When orthorhombic Cs₂Zr₁₁NbTe₈ [Pmma] is calculated with r2SCAN, the E_form is -0.88 eV/atom.

When C15 Au₂Bi is calculated with PBE, the E_form is -0.06 eV/atom.

We ran rev-vdW-DF2 on rhombohedral La₂TeI₂ [R3̄m] and found that its E_form is -1.52 eV/atom.

We ran HSE06+D3 on tetragonal YBi₂O₄F [P4/mmm] and found that its E_form is -2.26 eV/atom.

We ran r2SCAN on trigonal Ca₃Al₂Si₆ [P3̄m1] and found that its E_form is -0.36 eV/atom.

We ran r²SCAN+rVV10 on PdTaVS6 [Cm] and found that its E_form is -0.85 eV/atom.

We ran r2SCAN on orthorhombic PbHfO₃ [Pna2₁] and found that its E_form is -2.75 eV/atom.

In the lab, MgSeO3 (phase not stated) shows a formation enthalpy of -900.34 kJ/mol (298.15 K, solution calorimetry). When rhombohedral MgSeO₃ [R3̄] is calculated with rev-vdW-DF2, the E_form is -1.73 eV/atom.